Calculations on LiVF3 [R-3, No. 148] ((0001)-plane biaxial strain: -0.5%) with PBEsol yield a lattice constant a of 4.804 Å, a lattice constant c of 15.13 Å, a density of 3.784 g/cm³, a mean distance to the nearest neighbour of 1.931 Å, a shortest distance from Li to its first shell of neighbours of 1.899 Å and a longest distance from Li to its first shell of neighbours of 2.115 Å. With r2SCAN, we obtain for Ta2Nb4C3 [C2/m, No. 12] (C2/m chemical order, 44% hetero-pairs) a density of states within about 0.2 eV of the Fermi level of 0.246 states/eV per atom and an energy relative to the C2/m order with 50% unlike pairs of -0.117 meV/atom.